Formula & Space group & Case & Method & Remark & Result \\
\hline
BaBOF3 & No. 14 & 600 K & r²SCAN & - & lattice contribution to the thermal conductivity parallel to a 0.86 W/(m K); κL along b 0.75 W/(m K); lattice thermal conductivity along the c axis 2.3 W/(m K) \\
Sn3As4 & No. 215 & 300 K & r2SCAN+rVV10 & - & κL 9.5 W/(m K); lattice contribution to thermal conductivity in the isotopically pure limit 9.9 W/(m K); lattice thermal conductivity κL for 100 nm grains 5.1 W/(m K); thermal diffusivity α (lattice only) 6.7 mm²/s; CV per unit volume 1.43 MJ/(m³ K); anharmonic phonon linewidth as a percentage of phonon frequency (weighted by heat capacity) 0.49 \\
iridarsenite (IrAs2) & - & 300 K & r²SCAN & - & κL 30 W/(m K); lattice contribution to thermal conductivity in the isotopically pure limit 30 W/(m K); lattice thermal conductivity κL for 100 nm grains 13 W/(m K); thermal diffusivity α (lattice only) 14 mm²/s; CV per unit volume 2.16 MJ/(m³ K); anharmonic phonon linewidth as a percentage of phonon frequency (weighted by heat capacity) 0.22 \\
ZnF3 & No. 167 & 300 K & r²SCAN & metallic, and in good metals electrons carry most of the heat; the lattice part leaves out scattering by electrons, so may be too high & κL 5.4 W/(m K); lattice contribution to thermal conductivity in the isotopically pure limit 5.4 W/(m K); lattice thermal conductivity κL for 100 nm grains 4.4 W/(m K); thermal diffusivity α (lattice only) 1.8 mm²/s; CV per unit volume 3.03 MJ/(m³ K); anharmonic phonon linewidth as a percentage of phonon frequency (weighted by heat capacity) 4.9 \\